Simulation summary

## lithium magnesium germanide Li4MgGe (space group #164), (10-12) facet
r2SCAN results
surface energy: 0.54 J/m2

## Al2Ba3O5F2 (space group #139)
r2SCAN results
shear modulus: 54 GPa
Young's modulus: 138 GPa

## Ti3C2S (space group #194)
r2SCAN results
shear modulus: 156 GPa
Young's modulus: 374 GPa

## Bi2Ru2O7 (space group Fd-3m)
r2SCAN results
net moment: 0.00 μB/atom

## Na2Bi4O7 (space group C2/c)
derived from G0W0@HSE06 results
widening of HSE06's gap by G0W0: 0.88 eV

## CaCu5-type Ni5La (space group #191), (20-21) facet
r2SCAN results
surface energy: 1.85 J/m2

## sodium silver arsenide Na2AgAs (space group #63)
r2SCAN results
energy of formation: -0.48 eV/atom

## Y2Co2Al (space group Immm), no spin
r2SCAN results
volume: 18.3 Å³/atom

## potassium sodium yttrium iodide KNa2YI6 (space group #146)
diffusion Monte Carlo on cohesion (with LDA's fixed nodes) results
cohesive energy by diffusion Monte Carlo: 3.17 eV per atom

## silver cadmium indium sulfide AgCdInS3 (space group #8), (010) facet
r²SCAN+rVV10 results
ionization energy: 6.06 eV

## Nb-V-Co-Ni compound Nb2V2CoNi (space group #38)
r2SCAN results
energy of formation: -0.14 eV/atom

## strontium gallium niobium oxide Sr2GaNbO6 (space group #87)
r²SCAN, under hydrostatic pressure results
bulk modulus under hydrostatic pressure: 176.5 GPa

## C15 Ni2Ca
r2SCAN results
volume: 15.0 Å³/atom

## zirconium titanium oxide Zr3TiO (space group #221)
r2SCAN results
net moment: 0.00 μB/atom

## cadmium beryllium telluride Cd3BeTe4 (space group #215)
G0W0@HSE06 results
least direct gap by G0W0 from HSE06: 2.53 eV
excess of the least direct gap over the band gap by G0W0 from HSE06: 0.00 eV

## hafnium aluminum carbide Hf4Al4C7 (space group #164)
r2SCAN results
shear modulus: 157.8 GPa
Young's modulus: 379 GPa

## CoSbS (space group Pbca), (010) surface, no spin
r2SCAN results
surface energy: 0.89 J/m2

## Ga2AgAsSe2 (space group #119)
HSE06 results
calculated band gap: 0.92 eV

## Cu2ZnSiS4 (space group Pmn21), (110) surface
r²SCAN+rVV10 results
surface energy: 0.50 J/m2

## ordered CdSe0.25S0.75 (space group #31)
r²SCAN+rVV10 results
shear modulus: 15 GPa
Young's modulus: 42.4 GPa

## orthorhombic TiGdO3
PBEsol+DMFT at 600 K, paramagnetic results
instantaneous local moment by DMFT: 1.323 μB
lasting local moment by DMFT: 0.89 μB
paramagnet's gap by DMFT: 0.5 eV

## ordered Zr0.5Ti0.5C (space group #166)
r2SCAN results
density: 5.83 g/cm³
energy above competing phases: 64 meV/atom
cohesive energy: 7.33 eV/atom
states at Fermi level: 0.13 per eV per atom

## ZnBeSi2P4 (space group #82), (102) facet
r²SCAN+rVV10 results
surface energy: 1.27 J/m2

## cobalt gallium germanide Co3Ga2Ge (space group #65), (151) facet
r2SCAN results
surface energy: 1.49 J/m2